We ran DFT (LDA) on LaInGaAl2 (Cmcm) and found that its heat of formation is -0.40 eV/atom.
When Hf4C3N (Pm-3m) is calculated with DFT (r2SCAN), the heat of formation is -1.39 eV/atom.
When TiMoSb (I4mm) is calculated with MACE-MPA-0 (machine-learned potential), the heat of formation is -0.20 eV/atom.
When VNi8 intermetallic (I4/mmm) is calculated with DFT (r2SCAN), the heat of formation is -0.09 eV/atom.
When In4GaAsBi4 (R3m) is calculated with hybrid DFT (HSE06) (remark: doubtful: it includes the strain energy of another functional's geometry), the heat of formation is -0.09 eV/atom.
When Ta3Co3Rh2 intermetallic (Amm2) is calculated with DFT (LDA) (remark: doubtful: it includes the strain energy of another functional's geometry), the heat of formation is -0.32 eV/atom.
We ran hybrid DFT (HSE06) on Ba2PdAgC (barium palladium silver carbide) (P4/mmm) (remark: doubtful: it includes the strain energy of another functional's geometry) and found that its heat of formation is -0.05 eV/atom.
We ran SevenNet-0+D3(BJ) (machine-learned potential) on lithium hexafluorogermanate (P-31m) and found that its heat of formation is -2.73 eV/atom.
When ordered PdTe1.75Se0.25 (P3m1) is calculated with DFT (r2SCAN), the heat of formation is -0.33 eV/atom.
We ran DFT-PBEsol on Li2CdSiS2Te2 (Fmm2) and found that its heat of formation is -0.70 eV/atom.
We ran DFT (r2SCAN) on La4SeS3F4 (Fmm2) and found that its heat of formation is -3.38 eV/atom.
When BaAu2Ga2 intermetallic (I4/mmm) is calculated with SOGGA, the heat of formation is -0.56 eV/atom.